We ran rev-vdW-DF2 on MnGeO2 [P4mm, tetragonal] and found that its mass density is 4.856 g/cm³, its nearest-neighbor distance averaged over all atoms is 2.001 angstrom, its lattice constant a is 3.824 angstrom, its length of lattice vector c is 3.732 angstrom and its mean distance between the manganese site and the 4 closest atoms is 1.936 angstrom.